the gas-phase reaction AsH2(iBu) → AsH3 + Me2C=CH2 was studied in transition-state theory on r2SCAN-D4//PBE0-D3(BJ) (remark: not checked against measurements), where its log10 k<sub>uni</sub> (s⁻¹) in the high-pressure limit at 200 °C equals -12.6, its log10 k<sub>uni</sub> (s⁻¹) in the high-pressure limit at 300 °C equals -8.0 and its log10 k<sub>uni</sub> (s⁻¹) in the high-pressure limit at 400 °C equals -4.8.
one Ti atom on free-standing monolayer 1H-MoSe2 with one Se vacancy in the upper face was studied in rev-vdW-DF2 on r2SCAN+rVV10 geometries (remark: the same calculation in r2SCAN+rVV10 missed its lab check), where its E<sub>bind</sub> at the most favourable binding site, free-atom reference, positive when bound equals 5.58 eV, its energy at the top of the pass-through barrier, relative to the atom far from the sheet equals -2.05 eV, its most favorable site energy, adatom on the perfect sheet as reference equals -3.41 eV and its transition-state energy for passing through the sheet, relative to an adatom on the pristine sheet equals 0.12 eV.